{"formula": "B4Mn", "sg": "Pnnm", "case": "uniaxial strain ∥ [001]: +1.5%, transverse dimensions constant", "xc": "r2SCAN", "DOS within ~0.2 eV of EF [states/eV per atom]": 0.103, "spin polarization around the Fermi energy [%]": -11.82, "largest atomic spin magnetic moment [μB]": 0.754}
{"formula": "AgGe2Zr", "sg": "P4/nmm", "xc": "LDA", "remark": "doubtful", "DOS within ~0.2 eV of EF [states/eV per atom]": 0.439}
{"formula": "CPSc3", "sg": "Cmcm", "xc": "r²SCAN+SOC", "DOS within ~0.2 eV of EF [states/eV per atom]": 0.748}
{"formula": "In2Sn2Te5", "sg": "P-3m1", "xc": "LDA", "DOS within ~0.2 eV of EF [states/eV per atom]": 0.273}
{"formula": "Al3Au7", "sg": "C2/m", "case": "lattice parameters set to Pd7Al3 values", "xc": "PBEsol", "DOS within ~0.2 eV of EF [states/eV per atom]": 0.229}
{"formula": "InLa2Te", "sg": "R-3m", "xc": "r2SCAN", "DOS within ~0.2 eV of EF [states/eV per atom]": 0.510, "average vF [10⁵ m/s]": 4.463, "total energy with respect to the Cmcm structure [meV per atom]": 86.34}
{"formula": "AlBaCoZn", "sg": "R3m", "case": "+4.5% (11-20) biaxial strain", "xc": "r2SCAN", "DOS within ~0.2 eV of EF [states/eV per atom]": 0.779, "average vF [10⁵ m/s]": 3.256, "average in-plane stress (tensile positive) [GPa]": 4.060}
{"formula": "Hf2S5TaTe", "sg": "P3m1", "case": "-0.8% (0001) biaxial strain", "xc": "r²SCAN+D3(BJ)", "DOS within ~0.2 eV of EF [states/eV per atom]": 0.333, "energy difference ΔE with respect to the unstrained lattice [meV per atom]": 1.512, "average in-plane stress (tensile positive) [GPa]": -1.385}
{"formula": "CrO2Zn", "sg": "R-3m", "xc": "r2SCAN", "DOS within ~0.2 eV of EF [states/eV per atom]": 0.352, "average vF [10⁵ m/s]": 3.176, "spin polarization around the Fermi energy [%]": 50.65, "largest atomic spin magnetic moment [μB]": 2.793}
{"formula": "InY2Zn", "sg": "Fm-3m", "xc": "LDA", "DOS within ~0.2 eV of EF [states/eV per atom]": 0.752, "average vF [10⁵ m/s]": 3.081}
{"formula": "AgPt4Y", "sg": "F-43m", "case": "lattice parameters set to CaPt4Ag values", "xc": "HSE06", "DOS within ~0.2 eV of EF [states/eV per atom]": 0.510}
{"formula": "CsCl-type YSb", "sg": "Pm-3m", "xc": "PBEsol", "DOS within ~0.2 eV of EF [states/eV per atom]": 0.917}
{"formula": "Fe3Ir", "sg": "P63/mmc", "case": "+1.5% (0001) biaxial strain", "xc": "revTPSS", "DOS within ~0.2 eV of EF [states/eV per atom]": 1.262}
{"formula": "NbSbTi2", "sg": "Ama2", "case": "-2.25% (001) biaxial strain", "xc": "r2SCAN", "DOS within ~0.2 eV of EF [states/eV per atom]": 1.160, "energy difference ΔE with respect to the unstrained lattice [meV per atom]": 10.51, "average in-plane stress (tensile positive) [GPa]": -4.540}
{"formula": "TaSe2", "sg": "R-3m", "case": "+0.8% uniaxial strain along [1-100]", "xc": "r²SCAN+D3(BJ)", "DOS within ~0.2 eV of EF [states/eV per atom]": 0.545, "average vF [10⁵ m/s]": 4.949, "energy difference ΔE with respect to the unstrained lattice [meV per atom]": 0.584, "uniaxial stress (+ tensile, − compressive) [GPa]": 1.011}
{"formula": "Ga7In2", "sg": "P-31m", "xc": "vdW-DF-cx", "remark": "doubtful", "DOS within ~0.2 eV of EF [states/eV per atom]": 0.328}
{"formula": "B2Fe2Ni", "sg": "P4/mbm", "xc": "PBEsol+SOC", "DOS within ~0.2 eV of EF [states/eV per atom]": 0.854, "largest atomic spin magnetic moment [μB]": 1.460, "magnitude of the largest atomic orbital magnetic moment [μB]": 0.018}
{"formula": "ErPt4Si3Sr2", "sg": "P-4m2", "xc": "PBEsol", "DOS within ~0.2 eV of EF [states/eV per atom]": 0.931, "spin polarization around the Fermi energy [%]": -54.47, "largest atomic spin magnetic moment [μB]": 2.568}
{"formula": "Zr2TiWSi4", "sg": "Pm", "case": "+0.75% biaxial strain in the (001) plane", "xc": "PBEsol", "DOS within ~0.2 eV of EF [states/eV per atom]": 0.555, "energy difference ΔE with respect to the unstrained lattice [meV per atom]": 1.579, "average in-plane stress (tensile positive) [GPa]": 2.101}
{"formula": "Re4SiV3", "sg": "Pmmm", "case": "lattice parameters set to V3Mn4Si values", "xc": "LDA", "DOS within ~0.2 eV of EF [states/eV per atom]": 0.545}
{"formula": "LaPtPb2Si", "sg": "I4mm", "case": "+2.4% uniaxial strain along [110], other dimensions held", "xc": "OFR2", "DOS within ~0.2 eV of EF [states/eV per atom]": 0.312}
{"formula": "Mg2Al", "sg": "Cmcm", "xc": "LDA", "remark": "doubtful", "DOS within ~0.2 eV of EF [states/eV per atom]": 0.468}
{"formula": "NbS5SeW2", "sg": "P3m1", "xc": "r²SCAN-L", "DOS within ~0.2 eV of EF [states/eV per atom]": 0.472}
{"formula": "WAs2", "sg": "Cmc21", "case": "-1.5% uniaxial strain along [001]", "xc": "HSE06", "DOS within ~0.2 eV of EF [states/eV per atom]": 0.121}